Q: What does DFT-r2SCAN give for B2O3-I?
A: The lattice thermal conductivity along a at 300 K by the Boltzmann equation in r2SCAN is 10.98 W/(m K), the lattice thermal conductivity along b at 300 K by the Boltzmann equation in r2SCAN is 10.98 W/(m K), the lattice thermal conductivity along c at 300 K by the Boltzmann equation in r2SCAN is 5.08 W/(m K), the free path beyond which half of the heat is carried at 300 K by the Boltzmann equation in r2SCAN is 13.9 nm, the mean lattice thermal conductivity with one isotope of each element at 300 K by the Boltzmann equation in r2SCAN is 9.35 W/(m K) and the share of the heat-carrying phonons' scattering that is by four-phonon collisions at 300 K by the Boltzmann equation in r2SCAN is 13.2 %.
Experiment gives B2O3 (amorphous) a thermal conductivity of 0.52 W/(m K) (298 K, hot-wire) and a thermal conductivity of 0.58 W/(m K) (300 K).

Task: estimate the DFT-r2SCAN result for double perovskite Ba2InO6Ta.
Answer: density 7.73 g/cm³, energy above competing phases -71 meV/atom and cohesive energy 6.13 eV/atom

Task: estimate the r2SCAN+rVV10 result for H6RuSr2 (Fm-3m, no. 225).
Answer: bulk modulus 54 GPa

Q: What does DFT-r2SCAN give for the (310) surface of MnFe3Co4 (Im-3m)?
A: The surface energy is 2.91 J/m2.

Task: estimate the strained cells' levels (r2SCAN, without spin-orbit coupling) result for BaSe2 (C2/c, no. 15) (temperature: 600, bands: hse06, carriers: electrons, doping: 19).
Answer: electrons' deformation potential 1.6 eV

Task: estimate the DFT-r2SCAN result for the (310) facet of BInIr3 (Pm-3m, no. 221).
Answer: surface energy 1.81 J/m2

Q: What does r2SCAN+rVV10 give for BaBiF (P4/nmm, no. 129)?
A: The computed band gap is 0.00 eV.

Task: estimate the r2SCAN+rVV10, harmonic result for rocksalt MgTe (element: Te).
Answer: lowest optical phonon at Γ (negative if imaginary) by r2SCAN 152 cm⁻¹, highest phonon at Γ without the LO shift by r2SCAN 152 cm⁻¹, lowest phonon among the waves that double the cell (negative if imaginary) by r2SCAN 51 cm⁻¹, most imaginary phonon (negative, or 0 if there is none) by r2SCAN 0 cm⁻¹, top of the phonon spectrum by r2SCAN 286 cm⁻¹ and mean phonon frequency by r2SCAN 132 cm⁻¹
In the lab, MgTe (phase not stated) shows a zone-centre TO phonon of 235 cm⁻¹ (300 K, Raman spectroscopy).

Q: What does r2SCAN+rVV10 give for As2Lu3Se (Immm, no. 71)?
A: The computed band gap is 0.00 eV.

Task: estimate the DFT-r2SCAN result for ordered Ga0.5Al0.5I2 (Pna21, no. 33).
Answer: computed band gap 3.24 eV

Task: estimate the DFT-r2SCAN result for RuO2 (P42/mnm).
Answer: bulk modulus 264 GPa
Experiment gives it a bulk modulus of 270 GPa.

Task: estimate the DFT-HSE06 result for F4Gd4LaO8Te2Y3 (P4mm, no. 99).
Answer: net moment 0.00 μB/atom

Task: estimate the MPB, on r2SCAN+rVV10 with the gap of HSE06 result for Hf6Pt7S28Sn (R-3, no. 148).
Answer: least pitch of two waveguides at 1310 nm 915 nm

Q: What does strained cells' levels (r2SCAN, without spin-orbit coupling) give for MgSb2Te4 (R-3m, no. 166) (temperature: 300, bands: hse06, carriers: electrons, doping: 19)?
A: The electrons' deformation potential is 2.2 eV.

Q: What does r2SCAN+U, with HSE06's ε∞ give for FeO4V-II?
A: The static permittivity is 14.5.

Task: estimate the r2SCANh result for beta-Ga2Se3 (Cc).
Answer: static permittivity 10.0

Q: What does HSE06+TS (on r2SCAN+D3's structures) give for C10H17 (P-1, no. 2) (scheme: MBD, parts: chains)?
A: The binding energy of chains in HSE06+TS is 85 meV/Å.

Q: What does r2SCAN+rVV10 give for the (0001) facet of ordered PbAs0.25P0.75 (P-3, no. 147)?
A: The surface energy is 0.19 J/m2.

Q: What does DFT-r2SCAN give for KCa3Al3Ge3O14 (Cm)?
A: The volume is 13.4 Å³/atom.

Q: What does DFT-r2SCAN give for As2CsZn2 (I4/mmm, no. 139)?
A: The bulk modulus is 34 GPa.

Q: What does r2SCAN+DMFT at 600 K with no U on the anions and a fixed double counting, paramagnetic, at long wavelengths give for LiPdCrO4 (Imma) (double counting: fixed, bands: r2scan, kelvin: 600, wavelength: 633)?
A: The long-wave refractive index by DMFT is 2.85.

Q: What does DFT-PBEsol give for N2ScZr (P63/mmc, no. 194)?
A: The bulk modulus is 239 GPa.

Q: What does DFT-r2SCAN give for AlCaH24Ir2ReY4 (R3m, no. 160)?
A: The bulk modulus is 67 GPa.

Q: What does r2SCAN+U give for LiNiO4Sb (Pmc21, no. 26)?
A: The volume is 10.6 Å³/atom.

Q: What does r2SCANh give for FLa3N4Si (Pnma, no. 62)?
A: The energy of formation is -2.08 eV/atom.

Q: What does DFT-r2SCAN give for the (211) facet of HgMgSi (F-43m, no. 216)?
A: The surface energy is 0.66 J/m2.

Q: What does r2SCAN+rVV10 give for the (001) facet of As4O12Si3 (C2, no. 5)?
A: The surface energy is 0.30 J/m2.

Task: estimate the GW (G0W0@r2SCAN) result for CF6Hf2N2 (Cmmm, no. 65) (start: r²SCAN).
Answer: computed band gap 6.41 eV

Task: estimate the DFT-r2SCAN result for AuBe4Cu3 (R3, no. 146).
Answer: volume 10.6 Å³/atom

Q: What does DFT-HSE06 give for B2Cu2Pt4S10Si (P2221, no. 17)?
A: The computed least direct gap is 1.73 eV.

Task: estimate the DFT-r2SCAN result for HNi3Ti (Pm-3m, no. 221).
Answer: energy of formation -0.22 eV/atom

Q: What does r2SCAN+rVV10 give for the (110) facet of AlAs4Ga7Sb4 (P-42m, no. 111)?
A: The surface energy is 0.75 J/m2.